Simulation summary

ZrO2 (zirconium oxide) (Ccce), with +2% equibiaxial strain applied parallel to (110) by PBEsol → calculated largest energy gap near the Fermi level 3.972 eV, calculated energy gap between occupied and unoccupied states 3.972 eV [experiment: unstrained ZrO2 (phase not stated): band gap = 5.8 eV]
ordered Mg0.2Zn0.8S (R3m) by LDA → V/N 19.3 Å3/atom